LDA gives TiMg6O8 (space group Fm-3m) a hole eff. mass (directional harmonic avg.) of 1.895 m_0.
r2SCAN+SOC predicts that Ti6C (space group P-31m) has an atomic volume of 15.8 Å3/atom.
PBEsol predicts that Y2Si2Se7 (space group C2/m) has a ΔH_f of -0.89 eV/atom.
rev-vdW-DF2 predicts that PtTi2Se2Te4 (space group P-6m2) has a N(E) within ~0.2 eV of E_F of 0.739 states/eV per atom.
QSGW predicts that TlGaF6 (space group R-3) (+3% biaxial strain in the (0001) plane, other dimensions held) has a calculated band gap E_g of 8.18 eV.
CAM-B3LYP predicts that Sc2S2Te (space group P-3m1) has a calculated band gap E_g of 4.28 eV.
PBEsol predicts that TiIr7 (space group Fm-3m) has a N(E) within ~0.2 eV of E_F of 0.739 states/eV per atom, a Hill shear modulus of 220.3 GPa, a polycrystalline Young's modulus (Hill) of 548.2 GPa, an elastic stiffness c11 of 581.9 GPa, an elastic stiffness c12 of 245.0 GPa and an elastic stiffness c44 of 263.6 GPa.
r2SCAN50 predicts that Ag2ZnSnS4 (space group Ama2) (remark: doubtful: it includes the strain energy of another functional's geometry) has an energy relative to the ordered I-42m structure of 14.10 meV/atom.
HSE06 gives Hf2TiCrN4 (space group Pmm2) (-1.6% biaxial strain in the (100) plane) a net magnetization of 0.35 μB/atom.
HSE06 predicts that GaCo3 (space group Cmcm) (FM state) (remark: doubtful: the cell isn't fully relaxed) has an atomic volume of 12.5 Å3/atom.
HSE06 predicts that rutile MgF2 (space group P42/mnm) (+1% equibiaxial strain in (110)) has a calculated band gap E_g of 9.34 eV. Measurements on unstrained MgF2 (P42/mnm) find an optical gap of 11.8 eV (single crystal, approximate one-photon absorption edge).
PBEsol+DMFT gives InPtTi (space group P-62m) a calculated band gap E_g of 0.00 eV.
PET-OMat-S+D3(BJ) (machine-learned potential) predicts that sphalerite (ZnS) has a ΔH_f of -0.88 eV/atom. When ZnS (F-43m) is measured, the formation enthalpy is -203 kJ/mol (zinc blende, 298 K).
evGW0@r2SCAN predicts that SrCF (space group C2/m) (-4.5% equibiaxial strain in (001)) has a calculated smallest direct gap of 6.954 eV.
r2SCAN predicts that Pd8Se7S (space group P1) has an atomic volume of 19.7 Å3/atom.
r2SCAN+rVV10 predicts that Sn2GeS6 (space group R-3) (P = 1 GPa) has a ΔV/V of -3.126 %.
SevenNet-l3i5 (machine-learned potential) predicts that Mn3Co4Sn (space group P4/mmm) (remark: without LO-TO splitting) has a highest phonon wavenumber at q = 0 (without LO–TO splitting) of 258 1/cm.
LDA predicts that GaCd2CuTe4 (space group Pmn21) has a calculated band gap E_g of 0.21 eV.
GW (G0W0 from HSE06) gives ZrHf3O8 (space group P-42m) a calculated smallest direct gap of 6.647 eV.
SCAN predicts that Zr5Al3 (space group I4/mcm) has a N(E) within ~0.4 eV of E_F of 1.052 states/eV per atom.
DD-r2SCANH predicts that TaLi7O6 (space group R3) has a calculated smallest direct gap of 7.816 eV.
PBEsol+DMFT predicts that NiZr2Si2 (space group Immm) has a max. long-lived d moment (PM state) of 0.061 Bohr magnetons, a largest unscreened (instantaneous) d-shell local moment of 1.014 Bohr magnetons and a quasiparticle mass enhancement of 1.084.
r2SCAN+SOC gives Sn3In3Au4Sb2 (space group R3m) a N(E) within ~0.4 eV of E_F of 0.406 states/eV per atom.
r2SCAN+SOC gives InFe2Ti (space group P4/mmm) (remark: doubtful) a net magnetization of 0.69 μB/atom.